DFT results

Within r2SCAN meta-GGA, orthorhombic AsCPd$_9$Tc (No. 47) is found to have a total magnetic moment per atom of 0.00 μ_B/atom.
Within r2SCAN+rVV10, VO(AsO4) (C2) is found to have a total magnetic moment per atom of 0.00 μ_B/atom.
Within optB86b-vdW, BiI3 (Cmcm) is found to have a total magnetic moment per atom of 0.00 μ_B/atom.
Within r2SCAN+rVV10, monoclinic lithium aluminum sulfide (Li$_3$AlS$_3$) (No. 15) is found to have a total magnetic moment per atom of 0.00 μ_B/atom.
Within DFT (PBE), cubic Th$_3$In intermetallic (No. 221) is found to have a total magnetic moment per atom of 0.00 μ_B/atom.
In the lab, Fe2Zr (Fd-3m) shows a saturation moment per atom of 1.07 μB (C15). C15 Fe$_2$Zr was studied in r2SCAN meta-GGA, where its total magnetic moment per atom equals 1.19 μ_B/atom.
Within r2SCAN+rVV10, monoclinic lutetium indium selenide (Lu$_3$InSe$_6$) (No. 12) is found to have a total magnetic moment per atom of 0.00 μ_B/atom.
Within r2SCAN meta-GGA, monoclinic molybdenum nickel germanide (MoNi$_3$Ge$_4$) (No. 6) is found to have a total magnetic moment per atom of 0.00 μ_B/atom.
trigonal thallium sulfide (Tl$_2$S) (No. 164) was studied in r2SCAN+rVV10, where its total magnetic moment per atom equals 0.00 μ_B/atom.
rhombohedral thallium thulium telluride (TlTmTe$_2$) (No. 166) was studied in r2SCAN+rVV10 (remark: 4f moments left out), where its total magnetic moment per atom equals 0.00 μ_B/atom.
Cr3Si-type Nb$_3$Os was studied in r2SCAN meta-GGA, where its total magnetic moment per atom equals 0.00 μ_B/atom.
Within r2SCAN+rVV10, orthorhombic potassium palladium phosphide (K$_2$PdP$_2$) (No. 63) is found to have a total magnetic moment per atom of 0.00 μ_B/atom.
orthorhombic NbSbSi (No. 62) was studied in r2SCAN meta-GGA, where its total magnetic moment per atom equals 0.00 μ_B/atom.
tetragonal cesium osmium phosphide (CsOs$_2$P$_2$) (No. 139) was studied in r2SCAN+rVV10, where its total magnetic moment per atom equals 0.00 μ_B/atom.
Within r2SCAN meta-GGA, SrPdZn (P63/mmc) is found to have a total magnetic moment per atom of 0.00 μ_B/atom.
Within r2SCAN+rVV10, tetragonal thorium iridium telluride (ThIrTe) (No. 129) is found to have a total magnetic moment per atom of 0.00 μ_B/atom.
cubic AuBe$_2$ intermetallic (No. 227) was studied in DFT (PBE), where its total magnetic moment per atom equals 0.00 μ_B/atom.
rhombohedral lithium barium phosphide (Li$_2$Ba$_2$P) (No. 166) was studied in r2SCAN meta-GGA, where its total magnetic moment per atom equals 0.00 μ_B/atom.
Within r2SCAN meta-GGA, rhombohedral ClIO$_2$Y$_2$ (No. 160) is found to have a total magnetic moment per atom of 0.00 μ_B/atom.
PrRhSi (P213) was studied in r2SCAN meta-GGA (remark: 4f moments left out), where its total magnetic moment per atom equals 0.00 μ_B/atom.
Within r2SCAN meta-GGA, triclinic CaHO$_4$P (No. 2) is found to have a total magnetic moment per atom of 0.00 μ_B/atom.
Within r2SCAN+rVV10, monoclinic lithium palladium fluoride (Li$_2$PdF$_4$) (No. 14) is found to have a total magnetic moment per atom of 0.00 μ_B/atom.
Within r2SCAN meta-GGA, Y2NiGa (Amm2) is found to have a total magnetic moment per atom of 0.00 μ_B/atom.
Within r2SCAN meta-GGA, monoclinic BNdO$_3$ (No. 11) (remark: 4f moments left out) is found to have a total magnetic moment per atom of 0.00 μ_B/atom.
Within DFT (PBE), CaBe2Ge2-type As$_2$LaNi$_2$ is found to have a total magnetic moment per atom of 0.00 μ_B/atom.
Within DFT (PBEsol), Heusler Pd$_2$SbY is found to have a total magnetic moment per atom of 0.00 μ_B/atom.
tetragonal SrAl$_2$ intermetallic (No. 129) was studied in r2SCAN meta-GGA, where its total magnetic moment per atom equals 0.00 μ_B/atom.
CeAlSi2 (P-3m1) was studied in r2SCAN meta-GGA (remark: the magnetic order is undecided), where its total magnetic moment per atom equals 0.00 μ_B/atom.
Within r2SCAN meta-GGA, rhombohedral Ge$_3$O$_{14}$SiY$_4$ (No. 166) is found to have a total magnetic moment per atom of 0.00 μ_B/atom.
Within r2SCAN meta-GGA, hexagonal Bi$_2$O$_9$Te$_3$ (No. 176) is found to have a total magnetic moment per atom of 0.00 μ_B/atom.
Within r2SCAN+rVV10, orthorhombic AsInO$_4$ (No. 63) is found to have a total magnetic moment per atom of 0.00 μ_B/atom.
trigonal tungsten nickel carbide (W$_{10}$NiC$_{10}$) (No. 156) was studied in r2SCAN meta-GGA, where its total magnetic moment per atom equals 0.00 μ_B/atom.